Simulation summary

crystal & symmetry & case & functional & mean distance from Ti to its 6 nearest neighbours [Å] \\
\hline
TiZrCl$_{4}$Br$_{4}$ & P2 & 1 + 1 superlattice & HSE06+D3 & 2.419 \\